Computed values

We ran HSE06 hybrid DFT on the (10-10) surface plane of V6Au [#148] (9.7 Å thick film) and found that its near-Fermi-level density of states (DOS, window half-width ≈ 0.2 eV) is 0.701 states/eV per atom.
When a (100) film of Au5Cu (about 10 Å thick, with Li for the outermost Au) is calculated with r2SCAN meta-GGA (remark: doubtful), the near-Fermi-level density of states (DOS, window half-width ≈ 0.2 eV) is 0.291 states/eV per atom.